Relaxed structures from a DFT study of the Si vacancy on Pd-terminated Fe2P-type Pd2Si(11-20)

They can include metastable forms and reference structures, such as a clean host or a free molecule. Learned potentials proposed many of the starting structures, and made any amorphous part.

A slab (Pd51Si26), relaxed in r2SCAN with the first 33 atoms held:
77
Lattice="10.5036 0 0 0 11.2088 0 0 0 24" pbc="T T F"
Pd 0 1.483 6.5
Pd 3.501 1.483 6.5
Pd 7.002 1.483 6.5
Pd 0 9.725 6.5
Pd 3.501 9.725 6.5
Pd 7.002 9.725 6.5
Si 1.751 0 7.356
Si 5.252 0 7.356
Si 8.753 0 7.356
Si 0 3.736 7.356
Si 3.501 3.736 7.356
Si 7.002 3.736 7.356
Si 0 7.472 7.356
Si 3.501 7.472 7.356
Si 7.002 7.472 7.356
Pd 1.751 5.604 8.045
Pd 5.252 5.604 8.045
Pd 8.753 5.604 8.045
Pd 1.751 2.206 8.63
Pd 5.252 2.206 8.63
Pd 8.753 2.206 8.63
Pd 1.751 9.003 8.63
Pd 5.252 9.003 8.63
Pd 8.753 9.003 8.63
Pd 0 0 9.069
Pd 3.501 0 9.069
Pd 7.002 0 9.069
Pd 0 4.121 9.736
Pd 3.501 4.121 9.736
Pd 7.002 4.121 9.736
Pd 0 7.088 9.736
Pd 3.501 7.088 9.736
Pd 7.002 7.088 9.736
Si 3.477 1.883 10.566
Si 5.242 5.592 10.584
Si 8.759 5.658 10.559
Si 0.118 9.342 10.611
Si 3.42 9.361 10.607
Si 6.923 9.373 10.627
Si 7.083 1.826 10.67
Si 10.462 1.861 10.686
Si 1.738 5.578 10.666
Pd 1.715 0.218 11.17
Pd 5.335 0.115 11.314
Pd 8.753 11.159 11.293
Pd 8.746 8.097 11.643
Pd 8.738 3.335 11.73
Pd 5.362 3.212 11.751
Pd 1.704 3.338 11.805
Pd 1.845 7.773 11.827
Pd 5.193 7.884 11.801
Pd 7.006 5.665 12.231
Pd 3.561 5.463 12.335
Pd 10.414 5.704 12.3
Pd 3.407 1.433 12.873
Pd 0.38 9.897 12.882
Pd 3.368 9.867 12.916
Pd 6.969 9.81 13.08
Pd 10.313 1.481 13.154
Pd 7.217 1.466 13.276
Si 3.532 7.511 13.72
Si 8.977 10.798 13.772
Si 5.152 0.097 13.856
Si 6.616 3.877 13.87
Si 2.881 3.568 13.998
Si 7.014 7.505 13.955
Si 8.901 3.108 14.165
Pd 0.455 4.103 14.445
Pd 9.132 8.364 14.436
Pd 8.455 5.533 14.548
Pd 5.402 5.847 14.524
Pd 4.949 2.528 14.736
Si 0.192 6.495 14.664
Pd 1.573 8.354 14.694
Pd 5.137 8.804 14.773
Pd 2.584 5.724 14.945
Pd 1.846 1.774 14.997

A slab (Pd51Si26), relaxed in r2SCAN with the first 33 atoms held:
77
Lattice="10.5036 0 0 0 11.2088 0 0 0 24" pbc="T T F"
Pd 0 1.483 6.5
Pd 3.501 1.483 6.5
Pd 7.002 1.483 6.5
Pd 0 9.725 6.5
Pd 3.501 9.725 6.5
Pd 7.002 9.725 6.5
Si 1.751 0 7.356
Si 5.252 0 7.356
Si 8.753 0 7.356
Si 0 3.736 7.356
Si 3.501 3.736 7.356
Si 7.002 3.736 7.356
Si 0 7.472 7.356
Si 3.501 7.472 7.356
Si 7.002 7.472 7.356
Pd 1.751 5.604 8.045
Pd 5.252 5.604 8.045
Pd 8.753 5.604 8.045
Pd 1.751 2.206 8.63
Pd 5.252 2.206 8.63
Pd 8.753 2.206 8.63
Pd 1.751 9.003 8.63
Pd 5.252 9.003 8.63
Pd 8.753 9.003 8.63
Pd 0 0 9.069
Pd 3.501 0 9.069
Pd 7.002 0 9.069
Pd 0 4.121 9.736
Pd 3.501 4.121 9.736
Pd 7.002 4.121 9.736
Pd 0 7.088 9.736
Pd 3.501 7.088 9.736
Pd 7.002 7.088 9.736
Si 0.033 9.327 10.53
Si 3.507 1.876 10.614
Si 5.242 5.619 10.569
Si 8.761 5.641 10.606
Si 3.398 9.352 10.588
Si 7.051 9.357 10.605
Si 6.979 1.826 10.665
Si 10.478 1.891 10.667
Si 1.743 5.574 10.656
Pd 1.729 0.31 11.233
Pd 8.761 0.154 11.302
Pd 5.321 11.169 11.28
Pd 5.293 3.253 11.724
Pd 8.706 3.31 11.683
Pd 5.239 8.003 11.741
Pd 8.742 7.95 11.736
Pd 1.737 3.225 11.83
Pd 1.802 7.779 11.816
Pd 6.957 5.63 12.249
Pd 3.554 5.568 12.277
Pd 10.473 5.602 12.334
Pd 0.23 9.863 12.757
Pd 3.302 9.85 12.904
Pd 3.614 1.399 12.998
Pd 7.115 9.868 13.026
Pd 7.027 1.557 13.244
Pd 10.221 1.671 13.253
Si 3.494 7.558 13.765
Si 5.208 11.096 13.777
Si 6.201 3.888 13.931
Si 7.061 7.593 13.877
Si 9.029 10.938 13.864
Si 8.573 3.308 14.098
Si 1.842 2.463 14.196
Pd 3.871 3.699 14.359
Pd 1.615 0.176 14.526
Pd 5.341 6.081 14.505
Pd 0.204 4.1 14.596
Pd 8.387 5.685 14.568
Si 0.085 6.637 14.594
Pd 9.099 8.537 14.561
Pd 1.53 8.502 14.669
Pd 5.195 8.892 14.717
Pd 2.322 5.817 14.771

A slab (Pd51Si26), relaxed in r2SCAN with the first 33 atoms held:
77
Lattice="10.5036 0 0 0 11.2088 0 0 0 24" pbc="T T F"
Pd 0 1.483 6.5
Pd 3.501 1.483 6.5
Pd 7.002 1.483 6.5
Pd 0 9.725 6.5
Pd 3.501 9.725 6.5
Pd 7.002 9.725 6.5
Si 1.751 0 7.356
Si 5.252 0 7.356
Si 8.753 0 7.356
Si 0 3.736 7.356
Si 3.501 3.736 7.356
Si 7.002 3.736 7.356
Si 0 7.472 7.356
Si 3.501 7.472 7.356
Si 7.002 7.472 7.356
Pd 1.751 5.604 8.045
Pd 5.252 5.604 8.045
Pd 8.753 5.604 8.045
Pd 1.751 2.206 8.63
Pd 5.252 2.206 8.63
Pd 8.753 2.206 8.63
Pd 1.751 9.003 8.63
Pd 5.252 9.003 8.63
Pd 8.753 9.003 8.63
Pd 0 0 9.069
Pd 3.501 0 9.069
Pd 7.002 0 9.069
Pd 0 4.121 9.736
Pd 3.501 4.121 9.736
Pd 7.002 4.121 9.736
Pd 0 7.088 9.736
Pd 3.501 7.088 9.736
Pd 7.002 7.088 9.736
Si 3.433 1.901 10.493
Si 5.256 5.618 10.555
Si 8.759 5.643 10.586
Si 7.015 9.342 10.639
Si 3.405 9.356 10.643
Si 6.997 1.782 10.663
Si 10.49 1.85 10.677
Si 1.735 5.568 10.666
Si 0.139 9.339 10.651
Pd 1.71 0.144 11.208
Pd 5.331 11.027 11.307
Pd 8.759 11.091 11.324
Pd 5.335 3.238 11.7
Pd 8.708 3.237 11.681
Pd 8.776 8.035 11.684
Pd 1.706 3.299 11.848
Pd 1.816 7.738 11.839
Pd 5.204 7.955 11.784
Pd 3.596 5.499 12.247
Pd 6.977 5.652 12.241
Pd 10.429 5.594 12.328
Pd 3.545 1.42 12.736
Pd 3.295 9.813 13.008
Pd 0.379 9.851 12.977
Pd 7.036 1.444 13.208
Pd 10.298 1.492 13.151
Pd 7.03 9.761 13.166
Si 6.372 3.825 13.849
Si 3.527 7.38 13.761
Si 8.994 10.804 13.819
Si 5.107 11.173 13.896
Si 7.028 7.466 14.008
Si 8.681 3.035 14.108
Si 2.382 2.898 14.241
Pd 0.261 3.912 14.527
Pd 9.18 8.247 14.457
Pd 1.896 0.548 14.573
Pd 8.371 5.442 14.564
Pd 5.358 5.844 14.554
Si 0.173 6.311 14.696
Pd 1.579 8.164 14.712
Pd 4.753 2.445 14.81
Pd 2.534 5.348 14.76
Pd 5.119 8.749 14.78

A slab (Pd51Si26), relaxed in r2SCAN with the first 33 atoms held:
77
Lattice="10.5036 0 0 0 11.2088 0 0 0 24" pbc="T T F"
Pd 0 1.483 6.5
Pd 3.501 1.483 6.5
Pd 7.002 1.483 6.5
Pd 0 9.725 6.5
Pd 3.501 9.725 6.5
Pd 7.002 9.725 6.5
Si 1.751 0 7.356
Si 5.252 0 7.356
Si 8.753 0 7.356
Si 0 3.736 7.356
Si 3.501 3.736 7.356
Si 7.002 3.736 7.356
Si 0 7.472 7.356
Si 3.501 7.472 7.356
Si 7.002 7.472 7.356
Pd 1.751 5.604 8.045
Pd 5.252 5.604 8.045
Pd 8.753 5.604 8.045
Pd 1.751 2.206 8.63
Pd 5.252 2.206 8.63
Pd 8.753 2.206 8.63
Pd 1.751 9.003 8.63
Pd 5.252 9.003 8.63
Pd 8.753 9.003 8.63
Pd 0 0 9.069
Pd 3.501 0 9.069
Pd 7.002 0 9.069
Pd 0 4.121 9.736
Pd 3.501 4.121 9.736
Pd 7.002 4.121 9.736
Pd 0 7.088 9.736
Pd 3.501 7.088 9.736
Pd 7.002 7.088 9.736
Si 7.085 1.836 10.649
Si 3.552 1.898 10.604
Si 1.728 5.578 10.604
Si 5.273 5.588 10.589
Si 8.752 5.654 10.634
Si 0.092 9.334 10.58
Si 6.892 9.339 10.59
Si 3.473 9.367 10.632
Si 10.418 1.88 10.662
Pd 1.758 0.309 11.246
Pd 8.743 11.035 11.234
Pd 5.269 0.074 11.296
Pd 8.755 8.048 11.658
Pd 1.702 3.28 11.819
Pd 5.337 3.252 11.751
Pd 8.691 3.389 11.764
Pd 1.847 7.85 11.789
Pd 5.164 7.847 11.843
Pd 3.509 5.526 12.221
Pd 6.982 5.623 12.331
Pd 10.492 5.717 12.303
Pd 0.248 9.857 12.905
Pd 3.613 1.503 13.041
Pd 6.87 9.716 13.002
Pd 3.33 9.877 13.025
Pd 7.251 1.334 13.095
Pd 10.193 1.432 13.076
Si 8.808 10.775 13.75
Si 1.698 0.325 13.777
Si 5.282 0.07 13.916
Si 7.536 3.638 13.912
Si 3.568 3.785 13.93
Si 3.358 7.446 13.871
Si 6.738 7.484 13.944
Pd 9.915 3.987 14.272
Pd 1.996 5.481 14.52
Pd 5.008 5.772 14.517
Pd 8.883 8.401 14.472
Pd 1.27 8.142 14.618
Pd 1.687 2.552 14.653
Pd 5.496 2.682 14.664
Si 10.235 6.353 14.742
Pd 5.044 8.826 14.84
Pd 7.922 5.745 14.941

A slab (Pd51Si26), relaxed in r2SCAN with the first 33 atoms held:
77
Lattice="10.5036 0 0 0 11.2088 0 0 0 24" pbc="T T F"
Pd 0 1.483 6.5
Pd 3.501 1.483 6.5
Pd 7.002 1.483 6.5
Pd 0 9.725 6.5
Pd 3.501 9.725 6.5
Pd 7.002 9.725 6.5
Si 1.751 0 7.356
Si 5.252 0 7.356
Si 8.753 0 7.356
Si 0 3.736 7.356
Si 3.501 3.736 7.356
Si 7.002 3.736 7.356
Si 0 7.472 7.356
Si 3.501 7.472 7.356
Si 7.002 7.472 7.356
Pd 1.751 5.604 8.045
Pd 5.252 5.604 8.045
Pd 8.753 5.604 8.045
Pd 1.751 2.206 8.63
Pd 5.252 2.206 8.63
Pd 8.753 2.206 8.63
Pd 1.751 9.003 8.63
Pd 5.252 9.003 8.63
Pd 8.753 9.003 8.63
Pd 0 0 9.069
Pd 3.501 0 9.069
Pd 7.002 0 9.069
Pd 0 4.121 9.736
Pd 3.501 4.121 9.736
Pd 7.002 4.121 9.736
Pd 0 7.088 9.736
Pd 3.501 7.088 9.736
Pd 7.002 7.088 9.736
Si 0.067 1.889 10.63
Si 6.91 1.854 10.637
Si 1.769 5.584 10.638
Si 5.253 5.624 10.632
Si 8.741 5.568 10.573
Si 0.019 9.343 10.573
Si 3.476 9.328 10.568
Si 7.059 9.341 10.569
Si 3.491 1.871 10.658
Pd 5.259 11.124 11.246
Pd 1.754 0.131 11.277
Pd 8.718 0.269 11.268
Pd 8.717 3.197 11.679
Pd 5.269 3.333 11.717
Pd 1.655 7.826 11.842
Pd 8.783 7.819 11.829
Pd 5.301 7.916 11.773
Pd 1.792 3.353 11.907
Pd 10.459 5.532 12.252
Pd 7.05 5.565 12.312
Pd 3.519 5.685 12.332
Pd 3.417 9.697 12.914
Pd 7.144 9.816 12.909
Pd 10.456 9.878 12.884
Pd 3.629 1.355 13.056
Pd 0.005 1.501 13.066
Pd 6.739 1.456 13.137
Si 5.224 10.97 13.776
Si 1.751 0.022 13.897
Si 8.699 0.213 13.895
Si 6.425 3.781 13.921
Si 7.208 7.542 13.911
Si 10.465 7.533 13.858
Si 0.19 3.84 13.974
Si 3.497 7.362 14.086
Pd 4.059 3.785 14.183
Pd 8.59 2.884 14.517
Pd 1.574 5.853 14.458
Pd 8.875 5.86 14.496
Pd 5.523 6.033 14.54
Pd 5.306 8.803 14.727
Pd 1.82 2.375 14.82
Pd 1.703 8.825 14.78
Pd 8.84 8.966 14.862

A slab (Pd51Si26), relaxed in r2SCAN with the first 33 atoms held:
77
Lattice="10.5036 0 0 0 11.2088 0 0 0 24" pbc="T T F"
Pd 0 1.483 6.5
Pd 3.501 1.483 6.5
Pd 7.002 1.483 6.5
Pd 0 9.725 6.5
Pd 3.501 9.725 6.5
Pd 7.002 9.725 6.5
Si 1.751 0 7.356
Si 5.252 0 7.356
Si 8.753 0 7.356
Si 0 3.736 7.356
Si 3.501 3.736 7.356
Si 7.002 3.736 7.356
Si 0 7.472 7.356
Si 3.501 7.472 7.356
Si 7.002 7.472 7.356
Pd 1.751 5.604 8.045
Pd 5.252 5.604 8.045
Pd 8.753 5.604 8.045
Pd 1.751 2.206 8.63
Pd 5.252 2.206 8.63
Pd 8.753 2.206 8.63
Pd 1.751 9.003 8.63
Pd 5.252 9.003 8.63
Pd 8.753 9.003 8.63
Pd 0 0 9.069
Pd 3.501 0 9.069
Pd 7.002 0 9.069
Pd 0 4.121 9.736
Pd 3.501 4.121 9.736
Pd 7.002 4.121 9.736
Pd 0 7.088 9.736
Pd 3.501 7.088 9.736
Pd 7.002 7.088 9.736
Si 3.557 9.333 10.537
Si 3.379 1.861 10.628
Si 5.246 5.58 10.585
Si 8.774 5.61 10.572
Si 10.406 9.342 10.63
Si 7.051 9.392 10.632
Si 0.113 1.847 10.656
Si 7.009 1.879 10.651
Si 1.74 5.655 10.66
Pd 8.727 0.254 11.232
Pd 1.689 11.094 11.234
Pd 5.299 0.26 11.334
Pd 8.812 3.236 11.674
Pd 1.748 7.994 11.709
Pd 5.25 3.222 11.772
Pd 1.756 3.448 11.812
Pd 5.321 7.84 11.808
Pd 8.658 7.876 11.752
Pd 7.015 5.537 12.231
Pd 3.559 5.579 12.321
Pd 10.474 5.693 12.326
Pd 3.604 9.79 12.843
Pd 10.218 9.915 12.902
Pd 3.178 1.413 12.989
Pd 7.127 9.879 12.953
Pd 0.109 1.483 13.066
Pd 7.176 1.578 13.22
Si 3.679 7.548 13.788
Si 7.139 7.519 13.839
Si 1.614 10.897 13.812
Si 5.324 0.114 13.872
Si 6.621 3.841 13.934
Si 2.988 3.655 13.966
Si 8.998 2.983 14.058
Pd 0.587 3.987 14.427
Pd 5.489 5.901 14.504
Pd 9.306 8.026 14.476
Pd 8.495 5.317 14.553
Pd 1.656 8.534 14.554
Pd 4.934 2.462 14.738
Si 0.318 6.349 14.77
Pd 5.347 8.854 14.774
Pd 2.606 5.803 14.915
Pd 3.452 11.025 15.302

A slab (Pd136Si71), relaxed in r2SCAN with the first 88 atoms held:
207
Lattice="14.0048 -11.2088 0 14.0048 11.2088 0 0 0 24" pbc="T T F"
Pd 14.005 -9.725 6.5
Pd 3.501 -1.483 6.5
Pd 7.002 -1.483 6.5
Pd 10.504 -1.483 6.5
Pd 14.005 -1.483 6.5
Pd 17.506 -1.483 6.5
Pd 21.007 -1.483 6.5
Pd 24.508 -1.483 6.5
Pd 3.501 1.483 6.5
Pd 7.002 1.483 6.5
Pd 10.504 1.483 6.5
Pd 14.005 1.483 6.5
Pd 17.506 1.483 6.5
Pd 21.007 1.483 6.5
Pd 24.508 1.483 6.5
Pd 14.005 9.725 6.5
Si 10.504 -7.473 7.356
Si 14.005 -7.473 7.356
Si 17.506 -7.472 7.356
Si 7.002 -3.736 7.356
Si 10.504 -3.736 7.356
Si 14.005 -3.736 7.356
Si 17.506 -3.736 7.356
Si 21.007 -3.736 7.356
Si 1.751 0 7.356
Si 5.252 0 7.356
Si 8.753 0 7.356
Si 12.254 0 7.356
Si 15.755 0 7.356
Si 19.257 0 7.356
Si 22.758 0 7.356
Si 26.259 0 7.356
Si 7.002 3.736 7.356
Si 10.504 3.736 7.356
Si 14.005 3.736 7.356
Si 17.506 3.736 7.356
Si 21.007 3.736 7.356
Si 10.504 7.472 7.356
Si 14.005 7.473 7.356
Si 17.506 7.472 7.356
Pd 8.753 -5.604 8.045
Pd 12.254 -5.604 8.045
Pd 15.755 -5.604 8.045
Pd 19.257 -5.604 8.045
Pd 8.753 5.604 8.045
Pd 12.254 5.604 8.045
Pd 15.755 5.604 8.045
Pd 19.257 5.604 8.045
Pd 12.254 -9.003 8.63
Pd 15.755 -9.003 8.63
Pd 5.252 -2.206 8.63
Pd 8.753 -2.206 8.63
Pd 12.254 -2.206 8.63
Pd 15.755 -2.206 8.63
Pd 19.257 -2.206 8.63
Pd 22.758 -2.206 8.63
Pd 5.252 2.206 8.63
Pd 8.753 2.206 8.63
Pd 12.254 2.206 8.63
Pd 15.755 2.206 8.63
Pd 19.257 2.206 8.63
Pd 22.758 2.206 8.63
Pd 12.254 9.003 8.63
Pd 15.755 9.003 8.63
Pd 0 0 9.069
Pd 3.501 0 9.069
Pd 7.002 0 9.069
Pd 10.504 0 9.069
Pd 14.005 0 9.069
Pd 17.506 0 9.069
Pd 21.007 0 9.069
Pd 24.508 0 9.069
Pd 10.504 -7.088 9.736
Pd 14.005 -7.088 9.736
Pd 17.506 -7.088 9.736
Pd 7.002 -4.121 9.736
Pd 10.504 -4.121 9.736
Pd 14.005 -4.121 9.736
Pd 17.506 -4.121 9.736
Pd 21.007 -4.121 9.736
Pd 7.002 4.121 9.736
Pd 10.504 4.121 9.736
Pd 14.005 4.121 9.736
Pd 17.506 4.121 9.736
Pd 21.007 4.121 9.736
Pd 10.504 7.088 9.736
Pd 14.005 7.088 9.736
Pd 17.506 7.088 9.736
Si 14.02 -9.337 10.575
Si 8.757 -5.626 10.587
Si 12.261 -5.577 10.576
Si 15.772 -5.598 10.609
Si 19.254 -5.566 10.642
Si 3.417 -1.896 10.594
Si 7.128 -1.892 10.632
Si 10.415 -1.867 10.645
Si 24.515 -1.88 10.592
Si 21.058 -1.849 10.644
Si 6.901 1.847 10.623
Si 10.582 1.858 10.617
Si 13.955 1.861 10.606
Si 17.525 1.88 10.568
Si 21.03 1.869 10.59
Si 24.517 1.86 10.579
Si 8.731 5.574 10.597
Si 12.255 5.614 10.578
Si 15.752 5.579 10.597
Si 19.26 5.618 10.601
Si 14.025 9.332 10.604
Si 14.008 -1.86 10.658
Si 17.501 -1.833 10.651
Si 3.465 1.866 10.662
Pd 5.272 -0.349 11.244
Pd 26.259 -0.134 11.242
Pd 12.252 -0.236 11.306
Pd 22.743 -0.096 11.273
Pd 1.774 0.036 11.261
Pd 15.71 0.038 11.274
Pd 19.284 -0.035 11.267
Pd 8.727 0.173 11.282
Pd 15.755 -3.204 11.665
Pd 19.273 -3.174 11.677
Pd 8.746 3.173 11.686
Pd 5.253 3.343 11.725
Pd 12.27 -7.861 11.796
Pd 5.283 -3.33 11.793
Pd 12.228 -3.266 11.811
Pd 15.69 3.316 11.797
Pd 22.779 3.346 11.819
Pd 12.254 3.382 11.814
Pd 19.3 3.367 11.812
Pd 12.276 7.844 11.833
Pd 15.723 7.756 11.845
Pd 15.788 -7.862 11.88
Pd 8.783 -3.454 11.857
Pd 22.697 -3.383 11.854
Pd 10.49 5.594 12.247
Pd 10.546 -5.638 12.265
Pd 14.003 -5.571 12.257
Pd 17.494 -5.452 12.314
Pd 7.023 5.536 12.341
Pd 13.983 5.585 12.285
Pd 17.509 5.572 12.295
Pd 21.015 5.576 12.289
Pd 13.94 -9.827 12.906
Pd 21.053 1.425 12.943
Pd 24.537 1.386 12.915
Pd 17.533 1.522 12.916
Pd 3.344 -1.537 12.991
Pd 24.503 -1.478 12.966
Pd 17.473 -1.29 13.048
Pd 3.711 1.31 13.013
Pd 10.63 1.438 13.023
Pd 13.849 1.387 12.979
Pd 14.076 9.764 12.973
Pd 7.217 -1.483 13.05
Pd 10.316 -1.402 13.052
Pd 20.982 -1.428 13.125
Pd 6.682 1.343 13.052
Pd 14.181 -1.496 13.179
Si 13.939 -7.548 13.822
Si 5.235 -0.424 13.778
Si 19.261 0.101 13.832
Si 15.747 0.199 13.815
Si 8.705 0.289 13.82
Si 10.552 -7.471 13.9
Si 10.493 -3.905 13.915
Si 21.216 -3.764 13.913
Si 12.241 -0.207 13.904
Si 26.257 -0.078 13.9
Si 22.8 -0.004 13.937
Si 1.755 0.052 13.886
Si 6.439 3.587 13.878
Si 10.551 3.83 13.923
Si 13.943 3.808 13.914
Si 21.051 3.771 13.944
Si 10.574 7.423 13.947
Si 13.997 7.376 13.933
Si 7.083 -3.919 13.959
Si 14.029 -3.886 14.034
Si 17.522 3.828 13.986
Si 17.392 7.3 13.986
Pd 18.041 -7.329 14.206
Pd 16.248 -3.261 14.401
Pd 8.811 -5.775 14.489
Pd 12.286 -5.681 14.475
Pd 19.038 -3.037 14.464
Pd 8.577 2.684 14.52
Pd 15.715 5.531 14.503
Pd 19.276 5.532 14.496
Pd 8.972 5.727 14.537
Pd 12.215 5.655 14.494
Pd 15.451 -5.885 14.581
Pd 15.759 -8.851 14.666
Pd 5.247 -2.665 14.678
Pd 12.2 -2.569 14.743
Pd 15.715 2.496 14.722
Pd 12.236 -8.845 14.809
Si 17.749 -5.037 14.804
Pd 22.811 2.409 14.78
Pd 19.285 2.462 14.77
Pd 12.296 8.769 14.806
Pd 8.801 -2.73 14.932
Pd 22.876 -2.422 14.887
Pd 12.258 2.555 14.883
Pd 15.696 8.662 14.877
Pd 20.095 -5.584 14.968

A slab (Pd136Si71), relaxed in r2SCAN with the first 88 atoms held:
207
Lattice="14.0048 -11.2088 0 14.0048 11.2088 0 0 0 24" pbc="T T F"
Pd 14.005 -9.725 6.5
Pd 3.501 -1.483 6.5
Pd 7.002 -1.483 6.5
Pd 10.504 -1.483 6.5
Pd 14.005 -1.483 6.5
Pd 17.506 -1.483 6.5
Pd 21.007 -1.483 6.5
Pd 24.508 -1.483 6.5
Pd 3.501 1.483 6.5
Pd 7.002 1.483 6.5
Pd 10.504 1.483 6.5
Pd 14.005 1.483 6.5
Pd 17.506 1.483 6.5
Pd 21.007 1.483 6.5
Pd 24.508 1.483 6.5
Pd 14.005 9.725 6.5
Si 10.504 -7.473 7.356
Si 14.005 -7.473 7.356
Si 17.506 -7.472 7.356
Si 7.002 -3.736 7.356
Si 10.504 -3.736 7.356
Si 14.005 -3.736 7.356
Si 17.506 -3.736 7.356
Si 21.007 -3.736 7.356
Si 1.751 0 7.356
Si 5.252 0 7.356
Si 8.753 0 7.356
Si 12.254 0 7.356
Si 15.755 0 7.356
Si 19.257 0 7.356
Si 22.758 0 7.356
Si 26.259 0 7.356
Si 7.002 3.736 7.356
Si 10.504 3.736 7.356
Si 14.005 3.736 7.356
Si 17.506 3.736 7.356
Si 21.007 3.736 7.356
Si 10.504 7.472 7.356
Si 14.005 7.473 7.356
Si 17.506 7.472 7.356
Pd 8.753 -5.604 8.045
Pd 12.254 -5.604 8.045
Pd 15.755 -5.604 8.045
Pd 19.257 -5.604 8.045
Pd 8.753 5.604 8.045
Pd 12.254 5.604 8.045
Pd 15.755 5.604 8.045
Pd 19.257 5.604 8.045
Pd 12.254 -9.003 8.63
Pd 15.755 -9.003 8.63
Pd 5.252 -2.206 8.63
Pd 8.753 -2.206 8.63
Pd 12.254 -2.206 8.63
Pd 15.755 -2.206 8.63
Pd 19.257 -2.206 8.63
Pd 22.758 -2.206 8.63
Pd 5.252 2.206 8.63
Pd 8.753 2.206 8.63
Pd 12.254 2.206 8.63
Pd 15.755 2.206 8.63
Pd 19.257 2.206 8.63
Pd 22.758 2.206 8.63
Pd 12.254 9.003 8.63
Pd 15.755 9.003 8.63
Pd 0 0 9.069
Pd 3.501 0 9.069
Pd 7.002 0 9.069
Pd 10.504 0 9.069
Pd 14.005 0 9.069
Pd 17.506 0 9.069
Pd 21.007 0 9.069
Pd 24.508 0 9.069
Pd 10.504 -7.088 9.736
Pd 14.005 -7.088 9.736
Pd 17.506 -7.088 9.736
Pd 7.002 -4.121 9.736
Pd 10.504 -4.121 9.736
Pd 14.005 -4.121 9.736
Pd 17.506 -4.121 9.736
Pd 21.007 -4.121 9.736
Pd 7.002 4.121 9.736
Pd 10.504 4.121 9.736
Pd 14.005 4.121 9.736
Pd 17.506 4.121 9.736
Pd 21.007 4.121 9.736
Pd 10.504 7.088 9.736
Pd 14.005 7.088 9.736
Pd 17.506 7.088 9.736
Si 14.075 -9.346 10.636
Si 8.753 -5.604 10.604
Si 12.249 -5.605 10.578
Si 15.755 -5.577 10.595
Si 19.262 -5.605 10.578
Si 3.432 -1.862 10.635
Si 7.016 -1.861 10.605
Si 10.497 -1.866 10.606
Si 13.992 -1.861 10.609
Si 17.518 -1.861 10.609
Si 21.014 -1.867 10.606
Si 24.495 -1.861 10.605
Si 3.432 1.862 10.635
Si 7.016 1.861 10.605
Si 10.496 1.866 10.606
Si 13.993 1.861 10.609
Si 17.518 1.861 10.609
Si 21.014 1.866 10.606
Si 24.495 1.861 10.606
Si 8.753 5.604 10.604
Si 12.249 5.605 10.578
Si 15.755 5.577 10.595
Si 19.262 5.605 10.578
Si 14.073 9.347 10.635
Pd 1.751 0 11.209
Pd 5.198 0.001 11.276
Pd 8.742 -0.001 11.258
Pd 12.246 0.002 11.258
Pd 15.755 -0.001 11.271
Pd 19.265 0 11.258
Pd 22.769 0 11.258
Pd 26.313 0.005 11.276
Pd 12.296 -7.89 11.788
Pd 8.748 -3.361 11.83
Pd 22.763 -3.361 11.831
Pd 5.209 -3.319 11.788
Pd 12.232 -3.343 11.816
Pd 15.755 -3.316 11.804
Pd 19.279 -3.342 11.816
Pd 5.21 3.319 11.789
Pd 12.232 3.341 11.816
Pd 15.756 3.316 11.804
Pd 19.279 3.342 11.816
Pd 8.748 3.362 11.831
Pd 22.763 3.362 11.831
Pd 12.296 7.889 11.789
Pd 15.756 -7.731 11.88
Pd 15.755 7.732 11.879
Pd 6.985 -5.59 12.288
Pd 10.521 -5.619 12.288
Pd 13.973 -5.549 12.277
Pd 17.537 -5.548 12.278
Pd 13.974 5.548 12.277
Pd 17.537 5.549 12.277
Pd 6.986 5.59 12.288
Pd 10.521 5.618 12.287
Pd 14.171 -9.78 12.983
Pd 3.337 -1.428 12.982
Pd 6.979 -1.417 12.972
Pd 10.486 -1.421 12.97
Pd 13.984 -1.425 12.978
Pd 17.527 -1.425 12.978
Pd 21.026 -1.421 12.97
Pd 24.533 -1.417 12.971
Pd 3.337 1.429 12.982
Pd 6.98 1.417 12.972
Pd 10.484 1.421 12.971
Pd 13.985 1.426 12.978
Pd 17.526 1.425 12.978
Pd 21.026 1.421 12.971
Pd 24.53 1.418 12.973
Pd 14.168 9.781 12.981
Si 13.951 -7.384 13.811
Si 17.561 -7.384 13.81
Si 5.117 0.001 13.813
Si 26.394 0.002 13.813
Si 13.949 7.384 13.809
Si 17.561 7.385 13.81
Si 10.509 -7.401 13.945
Si 6.996 -3.807 13.945
Si 10.498 -3.808 13.928
Si 21.013 -3.807 13.929
Si 8.729 -0.001 13.903
Si 12.234 0.001 13.908
Si 15.755 0 13.897
Si 19.277 0 13.908
Si 22.782 -0.001 13.903
Si 6.997 3.808 13.944
Si 10.498 3.808 13.929
Si 21.013 3.808 13.928
Si 10.51 7.402 13.944
Si 13.978 -3.764 13.959
Si 17.533 -3.764 13.96
Si 13.979 3.764 13.96
Si 17.532 3.764 13.959
Pd 15.755 -5.393 14.446
Pd 15.755 5.394 14.446
Pd 8.753 -5.604 14.475
Pd 12.247 -5.588 14.495
Pd 19.265 -5.588 14.495
Pd 8.754 5.605 14.475
Pd 12.246 5.588 14.495
Pd 19.264 5.588 14.495
Pd 12.294 -8.731 14.737
Pd 5.212 -2.477 14.738
Pd 5.213 2.477 14.738
Pd 12.294 8.733 14.738
Pd 15.757 -8.362 14.848
Pd 8.741 -2.48 14.777
Pd 12.223 -2.458 14.801
Pd 19.288 -2.458 14.801
Pd 22.771 -2.48 14.777
Pd 15.755 -2.427 14.788
Pd 15.756 2.427 14.789
Pd 8.741 2.481 14.778
Pd 12.223 2.458 14.8
Pd 19.288 2.458 14.8
Pd 22.769 2.481 14.778
Pd 15.755 8.363 14.846
